CF3(ads) on clean Ru(0001), molecular adsorption, coverage 0.99 nm⁻² by r²SCAN+rVV10 (remark: this method missed its lab check) → adsorption energy (negative if bound) -2.39 eV
Co(CH2CHCH2)(CO)3 adsorbed on Al/Co-terminated CoAl(110) by rev-vdW-DF2 (remark: this method missed its lab check) → adsorption energy E_ads (negative = bound) -0.61 eV, ΔE_form (ref. Co(s), CH4(g), H2O(g), H2(g)) 8.44 eV